Computed values

Within r2SCAN+rVV10, the etch step (*O)3SiF + H2O(g) → (*O)2SiF(OH) + *OH (H2O breaking the Si-O back bond) on a-SiO2 surface, OH coverage 4.1 nm⁻² (bonded neighbors of one Si in the initial state: F (1.59 Å), O (1.60 Å), O (1.63 Å), O (1.63 Å), lateral cell area 1.45 nm²) (remark: one patch of a glass that a learned potential made; one site of one small amorphous model; the reference surface relaxed to a lower form; the surface is metastable, as it has a lower form) is found to have a Bader charge on the reacting Si atom in the transition state of 3.33 e and a Bader charge on the reacting H atom in the transition state of 0.66 e.